Calculated properties

amorphous HfO2 with 6.7 OH per nm², reaction acetone → C3H5O* + H* (as an enolate), 1.19 nm² cell by r2SCAN+rVV10 (remark: not checked against measurements; one patch of a glass that a learned potential made) -> reaction energy (from the separated reactants to the adsorbed products, with the surface annealed) -0.63 eV